V_O–2H complex in low-density a-InGaZnO₄ (4.75 g/cm³)
functional: HISS
remark: a learned potential made the glass; not checked against measurements
standard deviation over sites of the lowest single-hop barrier (charge 0, H moves among the metals): 0.30 eV